Simulation summary

At the r2SCAN level, cubic Ni4N shows a real relative permittivity (n² − k²) at 633 nm of -2.5 and a dielectric loss factor ε″ at 633 nm wavelength of 10.
According to r²SCAN+rVV10 with HSE06 band edges, hexagonal CaIn2P2(0001) on cubic Ge(111) (remark: this method missed its lab check) has a VBO (film − the substrate) of -0.26 eV and a CBO (film − the substrate) of 0.21 eV.
At the r2SCAN level, Ni6PtB3 (space group P21/m) shows a platinum electric field gradient (Vzz) of -9.04 ×10²¹ V/m² and a (Vxx − Vyy)/Vzz at the Pt site of 0.49.
At the r2SCAN level, the 197Au Mössbauer spectrum of Mg4Pd5Au4 (space group I4/m) shows a Mössbauer quadrupole splitting of gold of 1.12 mm/s, a gold electric field gradient (Vzz) of 9.97 ×10²¹ V/m² and a (Vxx − Vyy)/Vzz at the Au site of 0.63.
According to r²SCAN+SOC, intermetallic CoPdIn2 (space group P4/mmm) has a magnetocrystalline anisotropy energy per unit volume of -0.10 MJ/m³ and a MAE of -0.042 meV per magnetic atom.
According to r2SCAN, HgZn2O3 (space group Fdd2) has a single-axis rms displacement u_rms (Hg, 298 K) of 0.144 angstrom, a single-axis rms displacement u_rms (Zn, 298 K) of 0.104 angstrom and a single-axis rms displacement u_rms (O, 298 K) of 0.107 angstrom.
At the r2SCAN level, intermetallic NbIrPd (space group Cmcm) shows an iridium electric field gradient (Vzz) of 23.2 ×10²¹ V/m² and a (Vxx − Vyy)/Vzz at the Ir site of 0.07.
At the r2SCAN level, calcite CaCO3 (space group R-3c) (at 300 K) shows a frequency at 50% cumulative lattice thermal conductivity for 100 nm grains of 106 cm^-1 and a frequency at 90% cumulative lattice thermal conductivity for 100 nm grains of 252 cm^-1.
At the r2SCAN level, the 197Au Mössbauer spectrum of CsKAuF6 (cesium potassium gold fluoride) (space group Cm) shows a Mössbauer quadrupole splitting of gold of -2.67 mm/s, a gold electric field gradient (Vzz) of -25.2 ×10²¹ V/m² and a (Vxx − Vyy)/Vzz at the Au site of 0.08.
According to r²SCAN+rVV10, K2HgBr2Cl2 (space group Pbam) has a mercury electric field gradient (Vzz) of -17.4 ×10²¹ V/m² and a (Vxx − Vyy)/Vzz at the Hg site of 0.28.
At the r²SCAN+rVV10 with HSE06 band edges level, substitutional Ni on the Sn site (Ni(Sn)) in SnF4 (tin fluoride) (space group I4/mmm) shows a (-/2-) double acceptor level below the conduction band of 0.67 eV.
At the HSE06 level, the Hf-vacancy pair (Hf(Al)–v(O)) in theta-Al2O3 shows a (+/0) donor level above the valence band of 4.51 eV, a (+/0) donor level below the conduction band of 2.06 eV, a (0/-) acceptor level above the valence band of 5.66 eV and a (0/-) acceptor level below the conduction band of 0.92 eV.
At the r2SCAN level, intermetallic Sr2AuAl7 (space group P-4m2) shows a gold electric field gradient (Vzz) of -13.3 ×10²¹ V/m² and a (Vxx − Vyy)/Vzz at the Au site of 0.00.
At the r²SCAN+SOC level, intermetallic ZrFe4Al8 (space group I4/mmm) shows a magnetocrystalline anisotropy energy per unit volume of -0.18 MJ/m³ and a MAE of -0.052 meV per magnetic atom.
At the r²SCAN+rVV10 with HSE06 band edges level, Fm-3m Au(111) on Fm-3m PbSe(111) (remark: this method failed a lab check: a barrier's change between two metals on one substrate) shows an n-type SBH of 0.18 eV and a p-type SBH of -0.02 eV.
According to r²SCAN+SOC, YMnRhGe2 (yttrium manganese rhodium germanide) (space group I-4m2) has a magnetocrystalline anisotropy energy per unit volume of 0.029 MJ/m³ and a MAE of 0.016 meV per magnetic atom.
According to revTPSS, SbSBr (space group Pnma) has an enthalpy of formation of -0.48 eV per atom.
According to r2SCAN, Hf2Ag3Au (space group P4mm) has a gold electric field gradient (Vzz) of -6.80 ×10²¹ V/m², a (Vxx − Vyy)/Vzz at the Au site of 0.00, an unsigned quadrupole coupling constant (QCC) of Au of 89.9 MHz and a maximum gold nuclear quadrupole resonance (NQR) frequency of 45.0 MHz.
According to r2SCAN, Sr6InGa (space group I4/mmm) has an indium electric field gradient (Vzz) of -3.52 ×10²¹ V/m², a (Vxx − Vyy)/Vzz at the In site of 0.00, an unsigned quadrupole coupling constant (QCC) of In of 65.7 MHz and a maximum indium nuclear quadrupole resonance (NQR) frequency of 10.9 MHz.
At the r2SCAN level, SrEr2O4 (strontium erbium oxide) (space group Pnma) shows a hole Fröhlich coupling constant of 4.74 and a polaron binding energy for holes of 325 meV.
At the r2SCAN level, CeCu2Al5 (space group Immm) shows a colour parameter L* of 83, an a* value of -1, a b* of 0.00 and a C* (CIELAB color) of 1.
According to r²SCAN+rVV10, a film of tetragonal AlInP2(112) [zincblende (110)] on cubic SiGe(110), coincidence cell 2 has an interfacial dipole of -0.31 eV.
At the r²SCAN+rVV10 level, CuInSe2 (copper indium selenide) (space group P3m1) shows a phonon free energy at 200 K of -8 meV per atom.
At the r²SCAN with HSE06 band edges level, an O antisite on the N site (O(N)) in Ag3NSeO3 (space group R3c) (in equilibrium with the phases into which the crystal would decompose) (remark: further charges may be stable; Its formation energy is below zero at every Fermi level, so either the crystal takes up this defect in bulk, or a competing phase that would limit it isn't listed) shows a formation energy ΔEf with the Fermi level at the center of the bandgap of -1.35 eV.